compound, space group, method, lattice constant a [Å], lattice constant b [Å], lattice constant c [Å]
KAg₁₁V₄O₁₆, "Pbca, #61", r2SCAN+D3, 10.413, 16.314, 10.507